When the (11-20) surface of Ga2GeTe (R3m) (6.2 Å film) is calculated with DFT-PBE, the work function is 4.58 eV.

We ran DFT (LDA) on MgCdZn2O4 (Amm2) and found that its hole mass (harmonic mean over directions) is 0.533 m_e, its shear modulus (Hill average) is 23.46 GPa, its Young's modulus (Hill average) is 66.23 GPa, its highest zone-centre vibration of the computed cell is 606.3 cm⁻¹ and its energy of mixing from MgZnO2 and CdZnO2 in the Cmmm structure is 13.45 meV/atom.

When the (010) surface of PbZnS2 (Cm) (3.7 Å film) is calculated with DFT (r2SCAN), the computed smallest direct gap is 2.941 eV.

We ran DFT-PBEsol on the Al2Ga2GeO8 (001) surface (C2/m) (d_slab = 22.9 Å) and found that its electron affinity is 5.25 eV.